DFT results

Q: What does r²SCAN+rVV10 give for La6Sb3As2Te (C2/m) (remark: metallic, and in good metals electrons carry most of the heat)?
A: The bulk over shear modulus is 1.71, the longitudinal sound speed is 4.23 km/s, the transverse sound speed is 2.42 km/s, the mean sound speed is 2.69 km/s, the Debye temperature is 251 K and the minimum lattice thermal conductivity is 0.49 W/(m K).

Task: estimate the DFT-r2SCAN result for Sc2Nb2C3 (C2/m) (remark: metallic, and in good metals electrons carry most of the heat).
Answer: bulk over shear modulus 1.36, longitudinal sound speed 7.78 km/s, transverse sound speed 4.75 km/s, mean sound speed 5.24 km/s, Debye temperature 653 K and minimum lattice thermal conductivity 1.7 W/(m K)